First-principles data

crystal & symmetry & case & functional & result & experimental value \\
\hline
magnesium cadmium zinc sulfide MgCd$_{2}$ZnS$_{4}$ & Pmmm & - & GGA-PBE & lowest zone-centre optic mode frequency (negative when imaginary) -88.86 cm⁻¹ & - \\
Zn3S2Se & P3m1 & -1.2% biaxial strain in the (11-20) plane & GGA-PBE & lowest zone-centre optic mode frequency (negative when imaginary) 51.98 cm⁻¹; direction-averaged optical dielectric constant 6.370; directionally averaged long-wavelength refractive index 2.524 & - \\
Sn$_{3}$GeSi$_{2}$N$_{8}$ & Pm & - & PET-MAD-S 1.6 (machine-learned potential) & lowest zone-centre optic mode frequency (negative when imaginary) 69.61 cm⁻¹ & - \\
vanadium selenide VSe$_{2}$ & - & two-dimensional crystal, fixed NbSe$_{2}$ cell & GGA-PBE & lowest zone-centre optic mode frequency (negative when imaginary) 107.8 cm⁻¹ & - \\
Ge$_{3}$Si & P-6m2 & uniaxial [0001] strain of -1% & Tersoff (force field) & lowest zone-centre optic mode frequency (negative when imaginary) 75.41 cm⁻¹ & - \\
AlBNP & P3m1 & - & r2SCAN meta-GGA & lowest zone-centre optic mode frequency (negative when imaginary) 193.4 cm⁻¹ & - \\
thiogallate-type CdAl$_{2}$S$_{4}$ & - & - & GGA-PBEsol & lowest zone-centre optic mode frequency (negative when imaginary) 87.10 cm⁻¹; direction-averaged optical dielectric constant 5.304; directionally averaged long-wavelength refractive index 2.303; optical anisotropy Δn (n$_{e}$ − n$_{o}$) -0.027 & - \\
LiBH8O7 & P-1 & - & MACE-MPA-0+D3(BJ) (machine-learned potential) & lowest zone-centre optic mode frequency (negative when imaginary) 89.92 cm⁻¹ & - \\
Ag4I3Cl & Pm-3m & - & GGA-PBE & lowest zone-centre optic mode frequency (negative when imaginary) -43.16 cm⁻¹ & - \\
L12 Ag$_{3}$Au & - & - & PBE+D3(BJ) & lowest zone-centre optic mode frequency (negative when imaginary) 107.7 cm⁻¹ & - \\
anatase-type SnO$_{2}$ & - & - & GGA-PBEsol & lowest zone-centre optic mode frequency (negative when imaginary) 144.7 cm⁻¹; direction-averaged optical dielectric constant 4.189; directionally averaged long-wavelength refractive index 2.047 & SnO2 (rutile, P42/mnm): electronic permittivity 3.92 (low temperature); SnO2 (tetragonal, P42/mnm): refractive index 1.997 (293 K) \\
NbMoTe4 & - & sheet & SevenNet-0 (machine-learned potential) & lowest zone-centre optic mode frequency (negative when imaginary) 49.90 cm⁻¹ & - \\